## InSc3O6 in Cm
r2SCAN results
calculated E$_g$: 4.0 eV

## orthorhombic In$_3$AlP$_3$Bi in Amm2
LDA results
E$_{form}$: 0.0 eV atom⁻¹